First-principles data

the gas-phase dissociation Hguan⁺ → guan⁺ (rearranged) + H (parent molecule: N,N'-diisopropyl-N'',N''-dimethylguanidine, guan: the neutral radical of the N,N'-diisopropyl-2-dimethylamidoguanidinato ligand) was studied in ωB97M-V//ωB97X-D3(BJ) (remark: not checked against measurements), where its dissociation energy at 0 K equals 2.42 eV.
A Zn substitutional on In in zincblende InP was studied in DD-RSH-CAM, where its distance from the Zn atom to its nearest neighbour, P (charge -1) equals 2.42 Å and its displacement of the Zn atom from the lattice site (charge -1) equals 0.02 Å.
Within r²SCAN+rVV10, AlCl3 adsorbed on the hydroxylated (10-10) surface of wurtzite ZnO carrying 3.0 terminal OH, 3.0 bridging OH and 3.0 H2O per nm² (associative (non-dissociative) adsorption at 0.75 nm⁻²) (remark: a bond of the surface opens) is found to have a shortest bond from adsorbate Cl to surface Zn of 2.58 Å, a shortest bond from adsorbate Al to surface O of 1.84 Å, a shortest hydrogen bond (O-H···Cl, from the surface's H to the acceptor) of 2.22 Å and a largest change in Al-Cl bond length on adsorption of 0.250 Å.
Within HISS, an O vacancy with added N near the interface of amorphous Al2O3 on bixbyite In2O3(001) (1.9 Å into the amorphous Al2O3 from interface 1) (remark: one site in one model; not checked against measurements) is found to have a binding energy (positive if bound) relative to a free N atom (charge 0 before and after) of 5.91 eV.
Within rev-vdW-DF2, the band of the Si-H stretch of SiH bonded to three Si (one mode per cell) at the reacting site after the step H2Se(g) → SeH* + H* (at the two atoms of one dimer (bare Si and bare Si)) on Si(001)-(2×1) slab with the remaining surface sites passivated by chlorine (in-plane cell area of 2.4 nm²) (remark: the product may have lower forms) is found to have a mean length of the stretching bonds of 1.501 Å.
Within ωB97M-V//r²SCAN+rVV10, the reaction O-H* + HfI4 → O-HfI3* + HI (first ligand exchange) on hydroxylated monoclinic HfO2(-111), with 2.3 terminal OH and 2.3 bridging OH per nm² (1.31 nm² cell) (remark: not checked against measurements) is found to have a reaction energy (from the separated reactants to the separated products) of -1.84 eV, a reaction energy (from the separated reactants to the separated products, at the best site found) of -2.54 eV, a reaction energy (from the separated reactants to the adsorbed products, before desorption) of -2.57 eV and a desorption energy of the gaseous product of 0.73 eV.
Within GGA-PBEsol, the band of the symmetric Si-O stretch of O bonded to C and Si (mixed with the motion of the slab's own bonds; the lower in wavenumber of 2 such; one mode per cell) at the reacting site after the step O-H* + SiPh(OMe)3 → O-SiPh(OMe)2* + MeOH on (101) surface of α-cristobalite SiO2 with 4.9 Q³ silanols/nm² (in-plane cell area of 1.6 nm²) (remark: not checked against measurements; the product may have lower forms; less sure, as it couples to atoms that were held) is found to have an infrared intensity (per cell, field normal to the surface) of 0.1 km/mol.
Within PBE0-D3(BJ)//ωB97X-D3(BJ), the gas-phase electron-impact dissociative ionization AsHCl2 + e⁻ → H⁺ + AsCl2 + 2e⁻ (remark: not checked against measurements) is found to have a thermochemical threshold energy at 0 K of 16.29 eV.
gaseous AsMe2 (name: dimethylarsenic) was studied in ωB97M-V//ωB97X-D3(BJ), where its As 4p share of the orbital emptied by vertical ionization equals 91 %, its H 1s share of the orbital emptied by vertical ionization equals 8 % and its root-mean-square radius of the orbital emptied by vertical ionization equals 1.6 Å.
Within RPBE//rev-vdW-DF2, the reaction MoOCl4(g) + 4/3 Al(CH3)3(g) → Mo(s) + 4/3 AlCl3(g) + CO(g) + 3/2 H2(g) + 3 CH3(g) (remark: this method missed its lab check, putting depositions too far uphill) is found to have an electronic reaction energy of 3.85 eV, a reaction free energy with each gas at 1 bar (200 °C) of 0.51 eV, a reaction free energy with each gas at 1 bar (300 °C) of -0.07 eV and a reaction free energy with each gas at 1 bar (400 °C) of -0.65 eV.
An O atom (neighbours Ga at 1.78 Å (which has 4 O), Zn at 1.87 Å (4 O), Zn at 1.96 Å (4 O)) in amorphous In-Ga-Zn oxide (In:Ga:Zn = 1:3:2) (defect-free, quenched sample 3, 1 eV broadening, energy scale calibrated to ZnO's measured peak) was studied in LAK with a full core hole on r²SCAN geometries (remark: not checked against measurements; a learned potential made the glass), where its peak cross-section of the O K-edge absorption (1st of 3 peaks) equals 0.76 Mb, its peak cross-section of the O K-edge absorption (2nd of 3 peaks) equals 1.02 Mb and its peak cross-section of the O K-edge absorption (3rd of 3 peaks) equals 0.62 Mb.
Within harmonic transition-state theory on rev-vdW-DF2, the reaction W(Cp)* → W* + (Cp)* on W(110) (remark: this method missed its lab check on barriers; no saddle, and the path may rise further) is found to have a log10 of the forward rate constant in s⁻¹ (200 °C) of 11.3, a log10 of the forward rate constant in s⁻¹ (300 °C) of 11.3, a log10 of the forward rate constant in s⁻¹ (400 °C) of 11.3 and a log10 of the backward rate constant in s⁻¹ (300 °C, per site at unit coverages) of 11.0.
Within GGA-PBEsol, Pbca HfO2 with 6.25% Sc cation-site substitution, 1.56% compensating O-site vacancies and 1.56% uncompensated O-site vacancies (zero pressure, one Hf30Sc2O62 SQS) (remark: not checked against measurements) is found to have a shortest edge of the pseudocubic cell of 4.991 Å, a middle edge of the pseudocubic cell of 5.045 Å and a longest edge of the pseudocubic cell of 5.210 Å.
Zr-substituted InGaZnO4 (R3m, 25% of the Zn sublattice, 3.1×10²¹ cm⁻³) (crystalline, Ga and Zn in distinct layers, ordered neutral dopants, lattice constants fixed at pristine r2SCAN values, SOC neglected) was studied in LAK on r²SCAN geometries (remark: the same calculation in HSE06 missed its lab check), where its computed change in the band gap (undoped host with as many electrons in jellium) equals 0.035 eV, its rise of the absorption edge (undoped host with as many electrons in jellium) equals 2.733 eV, its optical effective mass (undoped host with as many electrons in jellium) equals 0.771 m_e and its unscreened plasma energy (undoped host with as many electrons in jellium) equals 3.31 eV.
An In atom (bonded to 5 O; 3.30 Å from the defect) at an O vacancy (charge 0; the missing O was bonded to 2 Ga and 3 Zn; nearest metals Zn at 1.7 Å, Ga at 1.7 Å, Ga at 2.3 Å, Zn at 2.4 Å and Zn at 2.5 Å) in amorphous InGaZnO4 of low density (5.53 g/cm³) was studied in LAK on r²SCAN geometries (remark: such values missed their lab check, which had only other elements; a learned potential made the glass), where its quadrupole coupling C_Q of ¹¹⁵In equals 162 MHz.
Within optB88-vdW//r²SCAN+rVV10, the reaction CoCp(CO)2 → Co(CO)2* + C5H5* (CoCp(CO)2 = dicarbonyl(cyclopentadienyl)cobalt) on clean (100)-oriented TiN surface (A = 1.16 nm² per cell) (remark: r2SCAN+rVV10 missed its lab check on barriers; a higher saddle may lie on the way; a lower path may exist; the saddle may be that of another motion) is found to have a transition-state energy (relative to the separated reactants) of -0.98 eV.
AlHI2/Cu(111) was studied in optB88-vdW//rev-vdW-DF2 (remark: the same calculation in rev-vdW-DF2 missed its lab check), where its adsorption energy (negative if bound) equals -2.16 eV and its formation energy (against Al(s), HI(g) and H2(g)) equals -3.80 eV.
Within r²SCAN+rVV10, a pseudomorphic Ag overlayer on Os(0001) is found to have a biaxial misfit strain (positive if stretched) (against its own fcc (111)) of -5.3 %.
The reaction O-H* + ZnCl2 → O-ZnCl* + HCl (first ligand exchange) on hydroxylated β-Ga2O3(010), with 5.8 terminal OH and 5.8 bridging OH per nm² (1.37 nm² cell) was studied in transition-state theory on ωB97M-V//r²SCAN+rVV10 (remark: r2SCAN+rVV10 missed its lab check on barriers; a higher saddle may lie on the way; a lower path may exist; the saddle covers only a later part of the step), where its log10 of the rate constant of crossing the barrier in s⁻¹ (from the start of the path, 100 °C) equals -1.3, its log10 of the rate constant of crossing the barrier in s⁻¹ (from the start of the path, 200 °C) equals 1.8, its log10 of the rate constant of crossing the barrier in s⁻¹ (from the start of the path, 300 °C) equals 3.8 and its log10 of the rate constant of crossing the barrier in s⁻¹ (from the start of the path, 400 °C) equals 5.2.
Within rev-vdW-DF2//r²SCAN+rVV10, (dimethylamino)trimethylsilane adsorbed on pristine C54-TiSi2(001) (A = 1.57 nm² per cell) (remark: not checked against measurements; includes a rearrangement of the surface; the slab has a lower form) is found to have a molecular adsorption energy (negative if bound) of -1.01 eV.
gaseous ZnH(NEt2) (name: (diethylamido)hydridozinc) was studied in ωB97M-V//ωB97X-D3(BJ) (remark: not checked against measurements), where its vertical ionization energy equals 7.56 eV and its adiabatic ionization energy equals 7.35 eV.
chlorine transfer to the surface (MoO2Cl2* → MoO2Cl* + Cl*) on tetragonal MoSi2(112) with Si termination and an initial Si adatom density of 16.9 nm⁻² (in-plane cell area 1.24 nm²) was studied in rev-vdW-DF2 (remark: the layer has a lower arrangement that the search missed; the surface itself rearranges; counts from the reactant's rearranged layer), where its Mo-Cl distance in the transition state (breaking bond) equals 3.08 Å, its magnitude of the transition state's imaginary frequency (rigid slab) equals 68 cm-1, its net Bader charge on the adsorbate in the transition state equals -1.58 e and its zero-point correction to the forward barrier equals -0.01 eV.
Within B2GP-PLYP-D3(BJ)//ωB97X-D3(BJ), the gas-phase dissociative electron attachment e⁻ + Me2O → CH2OMe + H⁻ (parent molecule: dimethyl ether) (remark: not checked against measurements) is found to have a thermochemical threshold energy at 0 K of 3.48 eV.
Within ωB97X-D3(BJ), gaseous Si(vinyl)4 (name: tetravinylsilane) is found to have a Si-C distance (center to ligand) of 1.865 Å, a smallest C-Si-C angle of 109 degrees and a largest C-Si-C angle of 110 degrees.